First-principles data

BiTlSeTe (space group P-6m2) by BEEF-vdW → lowest Γ-point phonon frequency excluding acoustic modes (imaginary reported as negative) 24.65 cm^-1